Calculated properties

formula; space group; theory; result
HfTe2; P-3c1; r²SCAN+D4; average volume per atom 33 Å³/atom
Cs2SnO3; Cmcm; DFT (r2SCAN); net magnetic moment μ 0.0 μB/atom